The reaction C6H6N* + H2 → aniline + H* at a full inhibitor layer of aniline (bound by aniline + OH* → C6H6N* + H2O; 3.6 per nm²) on w-CoO(0001) with a bridging OH density of 5.7 × 10¹⁴ cm⁻² (Co native oxide model) (1.40 nm² supercell, gas pressure 10 Pa) was studied in transition-state theory on rev-vdW-DF2//r2SCAN+rVV10 (remark: r2SCAN+rVV10 missed its lab check on layers' densities and losses; includes a rearrangement of the surface; the reference surface relaxed to a lower form; the surface rearranged as it relaxed; this method nearly closes the oxide's gap), where its Arrhenius activation energy of the reaction from the adsorbed state at 250 °C equals 0.55 eV and its log10(k/s⁻¹) from the adsorbed state at 250 °C equals 5.8.
Within dielectric-dependent range-separated hybrid r2SCAN, As substitutional at the Te site of freestanding single-layer 2H-MoTe2 (remark: a charge is only barely stable) is found to have a q at E_F = E_VBM + E_g/2 of -1 e, a maximum stable defect charge q_max of 1 e and a lower limit of the stable charge-state range of -1 e.
Pt_Si in zincblende SiGe (ordered alloy, lowest-energy configuration for each charge state) was studied in DD-r2SCAN (remark: not checked against measurements), where its trace of the relaxation volume tensor for q = +1, E_F at the VBM equals 1.5 Å3, its relaxation volume for q = +1, E_F at the CBM equals -1.1 Å3, its minimum dE_f/dε over defect orientations for biaxial tensile strain in the (001) plane, q = +1, E_F at the VBM equals -51 meV/%, its largest (most positive) strain derivative of the formation energy among defect orientations, (001) biaxial tension, charge state +1, Fermi level at the valence band maximum equals 9 meV/%, its strain derivative of the defect formation energy for uniaxial stress along [110] (tensile strain positive), charge state +1, E_F at the VBM, minimum over defect orientations equals -69 meV/% and its maximum strain derivative of the defect formation energy over orientations, uniaxial tension along [110], charge state +1, Fermi level at the VBM equals 20 meV/%.
Within r2SCAN + SOC + Boltzmann transport with a constant relaxation time, La2Sn5 [No. 65] (geometry optimized at the r²SCAN level, axis convention a < c < b) (remark: the same calculation in r2SCAN missed its lab check on Hall coefficients for a constant mean free path; a component's sign depends on the scattering that is assumed; so anisotropic that a polycrystal's value can lie far from the mean) is found to have an ordinary Hall coefficient for B ∥ a and ω_cτ ≪ 1 at 295 K (R_H < 0 for electrons) of -3.39 ×10⁻¹⁰ m³/C, an ordinary Hall effect (OHE) coefficient in a weak b-axis magnetic field at 295 K (negative for electrons) of -0.267 ×10⁻¹⁰ m³/C, an ordinary Hall resistivity per unit field ρ_H/B at 295 K for weak B along c (negative for electron-like conduction) of 7.23 ×10⁻¹⁰ m³/C and a low-field ordinary Hall constant at 295 K, averaged over field directions (positive if hole-like) of 1.19 ×10⁻¹⁰ m³/C.
Within CCSD(T)//ωB97X-D3(BJ), the gas-phase silylation reaction YCl3 + SiH4 → Y(SiH3)Cl2 + HCl (remark: not checked against measurements; the saddle lies below the separated products; its basis overbinds saddles with such heavy atoms, so the barrier is probably too low) is found to have an enthalpy of activation at 298 K (singlet pathway, from separated reactants) of 162.3 kJ/mol.
the gas-phase dissociative ionization e⁻ + GeCpCl3 → GeCpCl2⁺ + Cl + 2 e⁻ was studied in PBE0-D3(BJ)//ωB97X-D3(BJ) (remark: not checked against measurements), where its thermodynamic threshold energy at 0 K equals 10.91 eV.
Within PW6B95-D3(BJ)//ωB97X-D3(BJ), the gas-phase reaction H2O + Si(NH2)(OSiH3)3 → NH3 + Si(OH)(OSiH3)3 (second reactant: a molecular model of an amino group on oxide; surface modeled: silicon oxynitride) (remark: not checked against measurements) is found to have a 298 K reaction enthalpy of -43.5 kJ/mol.
Within r2SCAN+rVV10, an F atom (bonded to W, and to Ti of the surface; F-W 2.15 Å, F-surface Ti 1.94 Å) of intact adsorbed WF6 on clean C54-TiSi2(001) slab (adsorbed at an areal density of 0.64/nm²) (remark: the thin slab distorts; the surface is metastable, as it has a lower form; at best metastable, as a reacted form is lower) is found to have a perpendicular height above the outermost heavy atom of the adsorbate-free substrate of 2.0 angstrom.
Ca_C in cubic diamond (C) (charge state -2, free-carrier scattering neglected, defect concentration 1 × 10²⁰ cm⁻³) was studied in HSE06 (partly with r2SCAN force constants) + T-matrix and Boltzmann transport (remark: the same calculation in r2SCAN missed its lab check on dopants that give free carriers; from a small supercell, whose images affect the defect strongly), where its κ_lat at room temperature with the defects modeled as pure mass disorder equals 910 W/m·K and its phonon thermal conductivity at room temperature with defect-induced force-constant changes but no mass difference equals 562 W/m·K.
the reaction Al(CH3)2BrCl* + TaBr4* → Ta(CH3)Br4* + Al(CH3)BrCl* on Al-terminated Al3Ta(110) was studied in r2SCAN+rVV10//rev-vdW-DF2 (remark: the same calculation in rev-vdW-DF2 missed its lab check; only an estimate, as no saddle converged), where its activation barrier from reactants adsorbed at infinite separation equals 1.92 eV.
Within RPBE//rev-vdW-DF2, the elementary step NbBr2(ads) + H(ads) → NbBr(ads) + HBr(ads) on the Si-terminated (10-12) surface of NbSi2 (remark: this method puts whole depositions too far uphill; the surface itself rearranges) is found to have a reaction energy relative to isolated adsorbed species, without coadsorbate interactions of 0.95 eV.
the gas-phase dissociative ionization e⁻ + SiCl3(OMe) → SiCl2(OMe)⁺ + Cl + 2 e⁻ was studied in B2GP-PLYP-D3(BJ)//ωB97X-D3(BJ) (remark: not checked against measurements), where its thermodynamic threshold energy at 0 K equals 11.95 eV.
Within HSE06 hybrid DFT, polar Pca2₁ Hf0.5Zr0.5O2 with cation-site Nb and anion-site N fractions of 6.25% and 3.12% respectively (fully relaxed, one Hf15Zr15Nb2O62N2 special quasirandom structure (SQS), single-domain, x_1 along the long axis and x_3 along P, with P referenced to fluorite) (remark: not checked against measurements) is found to have a 33 component of the piezoelectric stress tensor e of -1.43 C/m², a 31 component of the piezoelectric stress tensor e of -2.43 C/m², a 32 component of the piezoelectric stress tensor e of -1.87 C/m², a 15 component of the piezoelectric stress tensor e of -0.43 C/m² and a 24 component of the piezoelectric stress tensor e of 0.69 C/m².
the gas-phase reaction As(OtBu)3 + NH3 → As(NH2)(OtBu)2 + tBuOH was studied in ωB97M-V//PBE0-D3(BJ) (remark: not checked against measurements), where its ΔH_298K for the reaction equals 28.2 kJ/mol, its ΔG_rxn at 298 K and 1 bar equals 16 kJ/mol, its ΔG_rxn at 500 K and 1 bar equals 5 kJ/mol and its ΔG_rxn at 700 K and 1 bar equals -6 kJ/mol.
Within LC-ωPBE-D3(BJ)/SMD//B3LYP-D4, the aqueous cleavage of the Si-N bond of Si(NH2)3-NHSiF3 (a cluster model of silicon nitride) by H3PO4 (3 further explicit waters, etchant at 1 mol/L, associative path) (remark: this method missed its lab check; probably overstates the barrier, as another protonated group would leave first; ωB97M-V's Si-N barriers are far below those from measured etch rates) is found to have an activation free energy at 25 °C (largest rise from the reactants or any earlier minimum, on or off the pathway) of 130.5 kJ/mol and a log10 of the Eyring rate constant per bond (s⁻¹) at 25 °C and 1 M etchant of -10.1.
Within HSE06 on r2SCAN geometries, an O atom (bonded to 1 In, 1 Ga and 1 Zn; to 1 In, 1 Ga and 2 Zn without the defect; 2.10 Å from the defect) at an O vacancy holding one H (charge -1; as H on metal; the missing O was bonded to 1 In, 1 Ga and 2 Zn; nearest metals Zn at 1.6 Å, In at 1.6 Å, Zn at 2.1 Å, Zn at 2.4 Å and Ga at 2.9 Å) in non-crystalline In–Ga–Zn oxide with [In]:[Ga]:[Zn] = 1:1:4 (remark: such values missed their lab check; a learned potential made the glass; it may ionize in a larger cell; metals trap two of the electrons, and in HSE06 such forms are almost never as stable as charge +1) is found to have a C_Q (e²qQ/h) of ¹⁷O of 3.63 MHz.
Within transition-state theory on HSE06-D3(BJ)//r2SCAN+rVV10, the reaction O-[C3H9Si]* + RuCp2 → O-Ru(C5H5)* + [C3H9Si]C5H5 (RuCp2 = bis(cyclopentadienyl)ruthenium) at a full inhibitor layer of (dimethylamino)trimethylsilane (bound by SiMe3(NMe2) + H* → SiC3H9* + C2H7N; 2.8 per nm²), less one molecule per cell, on amorphous SiO2 surface bearing 4.1 OH groups per nm² (1.45 nm² supercell, gas pressure 10 Pa) (remark: not checked against measurements; a higher saddle may lie on the way; an unconfirmed saddle; one patch of a glass that a learned potential made; the slab has a lower form; with estimated vibrations) is found to have a log10(k/s⁻¹) from the adsorbed state at 250 °C of -29.6.
Within LC-ωPBE-D3(BJ)/SMD//B3LYP-D4, the aqueous cleavage of the Ge-N bond of Ge(OH)3-NHGeH3 (a cluster model of germanium oxynitride) by acid hydrolysis with H3O⁺ (with 3 extra explicit water molecules and 1 M etchant, via an associative route) (remark: this method missed its lab check; the change with temperature is unreliable) is found to have a log10 of the Eyring rate constant per bond (s⁻¹) at 80 °C and 1 M etchant of 5.5 and a log10 of the Eyring rate constant per bond (s⁻¹) at 160 °C and 1 M etchant of 4.8.
Within binary-encounter-Bethe (BEB) theory on Hartree-Fock orbitals with an ωB97M-V threshold, gaseous SnHCl3 (name: trichlorohydridotin) (remark: not checked against measurements) is found to have a 12 eV total electron ionisation (EI) cross-section of 0.0215 Å², a 15 eV total electron ionisation (EI) cross-section of 1.31 Å², a 20 eV total electron ionisation (EI) cross-section of 4.66 Å², a 30 eV total electron ionisation (EI) cross-section of 8.98 Å², a 50 eV total electron ionisation (EI) cross-section of 12.3 Å² and a 70 eV total electron ionisation (EI) cross-section of 12.8 Å².
Within transition-state theory on PBEsol, a single Cu atom adsorbed on a pseudomorphic Co single layer on Cu(100) (remark: not checked against measurements; the added element's arrangement is assumed) is found to have a jump rate per path along the easiest diffusion direction at 25 °C of 190 s⁻¹, a jump rate per path along the easiest diffusion direction at 100 °C of 22000 s⁻¹, a jump rate per path along the easiest diffusion direction at 250 °C of 4.9e+06 s⁻¹ and a jump rate per path along the easiest diffusion direction at 400 °C of 9.8e+07 s⁻¹.
Within HSE06 ΔSCF on r2SCAN geometries, amorphous Ga-Zn oxide (Ga:Zn = 5:1) (defect-free, quenched sample 2) (remark: such values missed their lab check; a learned potential made the glass) is found to have a Δ[E_B(O 1s) − E_B(Ga 2p)] (mean binding energies, relative to crystalline β-Ga2O3) of -0.05 eV and an offset of the average oxygen 1s minus zinc 2p binding-energy difference from the crystalline ZnO value of 0.08 eV.
Within PBEsol on r2SCAN geometries, the CTB on (111) in CdS [No. 216] (ortho-twin) (remark: not checked against measurements) is found to have a fault energy per unit area of -3.5 mJ/m².
Within r2SCAN ΔSCF, an O atom (bonded to 1 Ti at 1.87 Å and 2 Hf at 2.18 to 2.20 Å; 2.8 Å from the defect's centre; 2.1 Å into the amorphous HfO2 from the electrode's outer plane) at Cl on N's site (in the electrode's outer plane) in a stack of TiN(001)–amorphous HfO2–TiN(001) junction with O added at an areal density of 5.2 nm⁻² (remark: atoms' shifts narrowly missed their lab check; one small model of the interface; the stack has a lower, rebuilt form; includes a wider rearrangement of the stack; atoms move off their sites; the shift's zero is unsure by a few tenths of an eV) is found to have an O 1s XPS chemical shift from the mean binding energy 3–5.5 Å from the metal electrode in defect-free amorphous HfO2 of 0.17 eV.
the reaction CH3CNC* + O* → CH2CNC* + OH* on the Ru(10-15) surface was studied in rev-vdW-DF2 (remark: not checked against measurements), where its reaction energy relative to isolated adsorbed species, without coadsorbate interactions equals 0.31 eV.